Computed values

Q: What does optB88-vdW on rev-vdW-DF2 geometries give for an ordered monolayer of the alcohol C10H5F17O (R-OH → RO* + H*, R = 1H,1H,2H,2H-perfluorodecyl, H* on a surface anion) on bare ZnO(10$\bar{1}$0) in the wurtzite structure (1.99 molecules per nm², 1 per cell) (remark: this kind of calculation missed its lab check; such changes were mostly too negative)?
A: The surface-dipole contribution to the work function change on coating (vacuum-level step, no band bending) is -0.51 eV.

Task: estimate the rev-vdW-DF2 result for an ordered monolayer of the sulfonic acid C8H18O3S (R-SO3H → RSO3* + H*, R = octyl, H* on a surface anion) on bare GaN(10-10) (4.06 molecules per nm², 2 per cell) (remark: this kind of calculation missed its lab check; such changes were mostly too negative).
Answer: surface-dipole contribution to the work function change on coating (vacuum-level step, no band bending) -0.47 eV

Task: estimate the rev-vdW-DF2 result for an ordered monolayer of the amine C8H19N (R-NH2 → RNH2*, R = octyl) on bare Pt(111) substrate (4.28 molecules per nm², 2 per cell) (remark: this kind of calculation missed its lab check; such changes were mostly too negative).
Answer: work function shift ΔΦ on coating -3.39 eV

Task: estimate the optB88-vdW on rev-vdW-DF2 geometries result for an ordered monolayer of the amine C18H39N (R-NH2 → RNH2*, R = octadecyl) on bare Al(111) substrate (4.84 molecules per nm², 1 per cell) (remark: this kind of calculation missed its lab check; such changes were mostly too negative; noisy by about 0.05 eV; a thicker slab binds a little more weakly; its size may be too small, as electrons can leak through the layer).
Answer: work function shift ΔΦ on coating -2.63 eV

Q: What does optB88-vdW on rev-vdW-DF2 geometries give for an ordered monolayer of the carboxylic acid C8H8O2 (R-COOH → RCOO* + ½ H2, R = benzyl) on bare Au(111) substrate (3.43 molecules per nm², 1 per cell) (remark: this kind of calculation missed its lab check; such changes were mostly too negative; noisy by about 0.05 eV; without the herringbone reconstruction)?
A: The work function shift ΔΦ on coating is -0.59 eV.

Task: estimate the rev-vdW-DF2 result for an ordered monolayer of the carboxylic acid C7H6O2 (R-COOH → RCOO* + ½ H2, R = phenyl) on bare Ta(110) substrate (4.35 molecules per nm², 2 per cell) (remark: this kind of calculation missed its lab check; such changes were mostly too negative; a carboxylate has bent over, and binds through its carbon too).
Answer: work function shift ΔΦ on coating -1.16 eV

Task: estimate the optB88-vdW on rev-vdW-DF2 geometries result for an ordered monolayer of the sulfonic acid C10H5F17O3S (R-SO3H → RSO3* + H*, R = 1H,1H,2H,2H-perfluorodecyl, H* on a surface anion) on uncovered (110) surface of SnO$_{2}$ with the rutile structure (1.86 molecules per nm², 2 per cell) (remark: this kind of calculation missed its lab check; sensitive to the slab's thickness; such changes were mostly too negative).
Answer: surface-dipole contribution to the work function change on coating (vacuum-level step, no band bending) -0.76 eV

Task: estimate the rev-vdW-DF2 result for an ordered monolayer of the phosphonic acid C11H25O3P (R-PO(OH)2 → RPO3H* + ½ H2, R = undecyl) on bare RuAl(110) surface (3.19 molecules per nm², 2 per cell) (remark: this kind of calculation missed its lab check; r2SCAN+rVV10's magnetism here may be an artefact; such changes were mostly too negative).
Answer: work function shift ΔΦ on coating -1.48 eV

Q: What does rev-vdW-DF2 give for an ordered monolayer of the thiol C11H22S (R-SH → RS* + ½ H2, R = undec-10-enyl) on bare Ir(111) substrate (4.49 molecules per nm², 2 per cell) (remark: this kind of calculation missed its lab check; such changes were mostly too negative)?
A: The work function shift ΔΦ on coating is -1.80 eV.

Q: What does BEEF-vdW on rev-vdW-DF2 geometries give for an ordered monolayer of the carboxylic acid C19H38O2 (R-COOH → RCOO* + ½ H2, R = octadecyl) on bare CoSi2(111), ending in a Si-Co-Si trilayer (5.47 molecules per nm², 2 per cell) (remark: this kind of calculation missed its lab check; such changes were mostly too negative)?
A: The work function shift ΔΦ on coating is -1.64 eV.

Q: What does optB88-vdW on rev-vdW-DF2 geometries give for an ordered monolayer of the phosphonic acid C6H7O3P (R-PO(OH)2 → RPO3H* + ½ H2, R = phenyl) on bare Ag(111) (3.47 molecules per nm², 1 per cell) (remark: this kind of calculation missed its lab check; such changes were mostly too negative; noisy by about 0.05 eV)?
A: The work function shift ΔΦ on coating is -0.69 eV.

Q: What does r²SCAN+rVV10 on rev-vdW-DF2 geometries give for an ordered monolayer of the thiol C12H10S (R-SH → RS* + ½ H2, R = biphenyl-4-yl) on bare NiAl(110) surface (3.46 molecules per nm², 2 per cell) (remark: this kind of calculation missed its lab check; such changes were mostly too negative)?
A: The work function shift ΔΦ on coating is -1.33 eV.